Calculated properties

Task: estimate the PBEsol on HSE06 geometries result for a Mn substitutional on Ga complexed with a N monovacancy in wurtzite gallium nitride (charge +1, spin 2, about Cs symmetry, nucleus: N with 1 Mn at 1.93 Å and 3 Ga at 1.98 Å, 1.93 Å from the atom with the most spin).
Answer: isotropic ¹⁴N hfcc -1.74 MHz, dipolar hyperfine coupling T of ¹⁴N (A∥ = A<sub>iso</sub> + 2T) -1.12 MHz, C<sub>Q</sub>(¹⁴N) 0.82 MHz and net spin within the atom's Voronoi cell 0.003 electrons

Task: estimate the DD-PBE0 on HSE06 geometries result for a S substitutional on N complexed with a H interstitial defect in c-boron nitride (charge +1, spin 1/2, about Cs symmetry, nucleus: N with 1 H at 1.03 Å and 3 B at 1.53 to 1.54 Å, 2.37 Å from the atom with the most spin) (remark: this charge is never the stable one).
Answer: isotropic ¹⁴N hfcc 51.7 MHz, dipolar hyperfine coupling T of ¹⁴N (A∥ = A<sub>iso</sub> + 2T) 10.8 MHz, C<sub>Q</sub>(¹⁴N) 0.30 MHz and net spin within the atom's Voronoi cell 0.158 electrons

Q: What does r2SCAN on HSE06 geometries give for a Ru substitutional on Al in 2H-aluminum nitride (charge +2, spin 1/2, about Cs symmetry, nucleus: N with 1 Ru at 1.89 Å and 3 Al at 1.95 to 1.97 Å, 1.89 Å from the atom with the most spin, mean of 2 alike) (remark: in a test radical the isotropic part was over 25% off the all-electron value)?
A: The isotropic ¹⁴N hfcc is 1.69 MHz and the dipolar hyperfine coupling T of ¹⁴N (A∥ = A<sub>iso</sub> + 2T) is 3.34 MHz.